Calculated properties

Calculations on the (10-11) surface of Ta12Cr [R-3m] (13.8 Å film) with HSE06 yield a density of electronic states g(E) within roughly 0.2 eV on either side of the Fermi level of 0.589 states/eV per atom.

With rev-vdW-DF2, we obtain for a nanosheet of monoclinic HfSbS$_{4}$ [C2/m, #12] (2-layer slab) a density of electronic states g(E) within roughly 0.2 eV on either side of the Fermi level of 0.313 states/eV per atom.

Calculations on Sr3Ga4 [Immm] with HSE06 yield a density of electronic states g(E) within roughly 0.2 eV on either side of the Fermi level of 0.524 states/eV per atom.

Calculations on rhombohedral CuGeAsSe [R3m, #160] with BEEF-vdW yield a density of electronic states g(E) within roughly 0.2 eV on either side of the Fermi level of 0.155 states/eV per atom and a mean Fermi velocity ⟨v$_{F}$⟩ of 4.038 10⁵ m/s.